Computed values

compound & space group & case & functional & remark & result \\
\hline
Pb3SeTe2 & Immm, No. 71 & +2% biaxial strain parallel to (001), zero out-of-plane strain & GFN1-xTB (tight binding) & - & energy relative to the unstrained cell 15.32 meV/atom; mean in-plane stress, positive in tension 4.091 GPa \\
InS6Y3 & R3, No. 146 & - & r2SCAN & without LO-TO splitting & top optical phonon 328 cm-1 \\